With r²SCAN+rVV10, we obtain for H2 adsorbed on TiN(111), with a full layer of O in the places of the next N, and H on one O in three, carrying the product of Ru(chd)(CO)3 → Ru(chd)(CO)2* + CO (simulation cell cross-section 0.93 nm²) a d_min(H_mol–H_surf) of 2.04 Å and a net QTAIM (Bader) charge of the adsorbed species of 0.01 e.
With transition-state theory on r²SCAN+rVV10, we obtain for the reaction Hf(MeCp)2Me2 → HfC7H10* + C6H7* + CH3* (in which further bonds part too; Hf(MeCp)2Me2 = dimethylbis(methylcyclopentadienyl)hafnium) on clean Ru(0001) surface (1.57 nm² slab cell, gas phase at 10 Pa) (remark: this method missed its lab check on sticking probabilities; a higher saddle may lie on the way; a lower path may exist; other bonds change too; the adsorbed molecule has a nearly broken bond; the saddle may be that of another motion) a lg(r_net / s⁻¹) per site, competing pathways excluded, T = 150 °C of 4.1, a lg(r_net / s⁻¹) per site, competing pathways excluded, T = 250 °C of 4.1, a lg(r_net / s⁻¹) per site, competing pathways excluded, T = 350 °C of 4.0 and a lg(r_net / s⁻¹) per site, competing pathways excluded, T = 450 °C of 4.0.
Calculations on the reaction O-H* + Hf(NMe2)4 → O-Hf(NMe2)3* + HNMe2 (Hf(NMe2)4 = tetrakis(dimethylamido)hafnium) at a full inhibitor layer of FC6H4NH2 (bound by FC6H4NH2 + OH* → C6H5NF* + H2O; 3.3 per nm²) on amorphous HfO2 with 6.7 OH per nm² (1.19 nm² cell) with rev-vdW-DF2//r²SCAN+rVV10 (remark: not checked against measurements; a surface atom is drawn up, over an unknown barrier; from a constrained structure, not a true saddle; one patch of a glass that a learned potential made; the inhibitors move aside, over an unknown barrier) yield an apparent barrier (transition state vs. separated reactants) of 0.53 eV, an activation energy Ea referenced to the adsorbed state of 1.27 eV and a change in transition-state energy due to the inhibitor (inhibited − uninhibited, most favorable site on each) of 2.20 eV.
With transition-state theory on HSE06-D3(BJ)//r²SCAN+rVV10, we obtain for H2 adsorbed on a-Ta2O5 (4.7 OH/nm²) after the reaction O-H* + Mo(NtBu)2(NMe2)2 → O-Mo(NtBu)2(NMe2)* + HNMe2 (1.27 nm² slab cell, gas phase at 10 Pa) (remark: not checked against measurements; one patch of a glass that a learned potential made; the reference surface relaxed to a lower form; the slab has a lower form) a log₁₀ of the equilibrium fractional surface coverage of the undissociated molecule at 250 °C, reactions excluded of -7.7.